Computed values

NbMo2TiC4 (P-1), neutral vacancy on the carbon sublattice (next to 3 Mo, 2 Nb and 1 Ti), 32-atom cell by r²SCAN+D3(BJ)-ATM => DOS within ~0.4 eV of EF 0.304 states/eV per atom
PtCaSb (Pnma), substitutional silicon impurity at the antimony site, 1 in 8 by HSEsol => DOS within ~0.4 eV of EF 0.301 states/eV per atom
GaInYLa, (110) thin film, about 8 Å thick, with Pb for the outermost In by HISS+SOC => calculated bandgap 0.00 eV
Ta2Mo2S3Se5 (P3m1), neutral Ta vacancy (next to 3 S and 3 Se), 36-atom cell by HISS => DOS within ~0.4 eV of EF 0.233 states/eV per atom
Nb4GeSe8 (C2/m), 2D form, 2 layers by GAM => work function φ 5.29 eV
ZrGe (zirconium monogermanide) (Cmcm), neutral germanium interstitial, 24-atom cell, Zr-rich by HSE06 (remark: doubtful: it includes the strain energy of another functional's geometry) => formation enthalpy 6.20 eV
In2PtSc (Cmcm), substitutional gallium impurity at the indium site, 1 in 16 by r²SCAN => lattice parameter along the a axis 4.285 Å, cell parameter along the b axis 10.13 Å, c lattice constant 7.519 Å, avg. dopant–NN distance (12 neighbors) 3.015 Å, relative change in volume per atom -1.105 %
Bi2Sb2S3Te3 (P2/m), sheet, 2 layers by HISS => valence band maximum below the vacuum level 5.42 eV
Cu4Pd4Pt (I4/mmm), (001) surface, 3.7 Å film by HSEsol (remark: doubtful: it includes the strain energy of another functional's geometry) => surface energy γ 1.77 J m⁻²
RuLaBa2O6 (R-3), substitutional lead impurity at the ruthenium site, 1 in 4 by r²SCAN (remark: not the ground state) => calculated maximum gap around the Fermi energy 0.983 eV, calculated E_LUMO − E_HOMO 0.000 eV
Na6AsBi (P-6m2), (11-20) surface, 10.5 Å film by PBEsol => valence band maximum below the vacuum level 3.33 eV
scheelite-type lutetium orthovanadate (I4_1/a) by AM05 (remark: doubtful: it includes the strain energy of another functional's geometry) => E_f -3.02 eV/atom
TaW (Fd-3m), (311) surface, 7.7 Å film by PET-OMat-S (machine-learned potential) => surface energy γ 3.20 J m⁻²
Bi3SbGa2Te9 (Cm) by HSE03 (remark: doubtful) => me* 0.52 m0
Pd5Y2Si2 (P4/mmm), neutral vacancy on the yttrium sublattice (12-fold site), 36-atom cell, from the pure elements by PBEsol (remark: doubtful) => formation enthalpy 4.51 eV
D024 Pt3Ti by LDA => DOS within ~0.4 eV of EF 0.568 states/eV per atom
Ni3Pt3Fe7Mn (P4mm) by SevenNet-0 (machine-learned potential) (remark: doubtful: the cell is unstable against strain in DFT) => G_VRH 64.25 GPa, Hill-averaged Young's modulus 172.8 GPa, C11 280.3 GPa, C12 117.1 GPa, C13 156.6 GPa, C33 248.5 GPa
Sn2CaRb2Se4 (C2/m), (100) surface, 7.7 Å film by LDA => calculated min. direct gap 1.327 eV
CaAuAl (P31m), neutral Ca vacancy, 27-atom cell by HSE06 => DOS within ~0.4 eV of EF 0.380 states/eV per atom
Au2NiMg4 (R-3m), (10-10) surface, 6.4 Å film by HSE06 => DOS within ~0.2 eV of EF 0.341 states/eV per atom
SnZr6Mg (P-6m2), substitutional tantalum impurity at the zirconium site (site 1 of 2), 1 in 18 by vdW-DF-C09 => DOS within ~0.4 eV of EF 0.889 states/eV per atom
Al4Ga2P3Sb3 (Pm), neutral phosphorus interstitial, 48-atom cell, from the pure elements by PBEsol => formation enthalpy 1.96 eV
Ba2N2F (C2/c), (010) surface, 4.1 Å film by PBEsol => DOS within ~0.2 eV of EF 0.516 states/eV per atom
Sn3Pd2Sr3 (C2/m), (010) surface, 4.7 Å film by PBEsol => surface energy γ 0.95 J m⁻²
Y3PTe2 (P-3m1), (10-10) surface, 10.7 Å film by PBEsol => work function φ 3.37 eV
1T-zirconium ditelluride, substitutional magnesium impurity at the zirconium site, 1 in 9 by r²SCAN+rVV10 => substitution energy E_sub 2.03 eV
K2B2ZrO6 (R-3m), substitutional cesium impurity at the potassium site, 1 in 8 by revPBE0 => calculated maximum gap around the Fermi energy 6.140 eV, calculated E_LUMO − E_HOMO 6.140 eV
Fe2La3Sb3O14 (R-3m) by PBEsol => volume 13.1 Å^3/atom
AlCuSSe (Cc), (010) surface, 11.5 Å film by LDA => E_vac − E_CBM 4.00 eV
SrIrCoB2 (I-4m2), (100) surface, 3.7 Å film by r²SCAN => surface energy γ 1.90 J m⁻²
CaYRh2 (P4/mmm), (110) surface, 4.8 Å film by PBEsol => DOS within ~0.2 eV of EF 0.591 states/eV per atom
Au2YbSi2, (100) thin film, about 11 Å thick by PBEsol (remark: doubtful) => DOS within ~0.2 eV of EF 1.589 states/eV per atom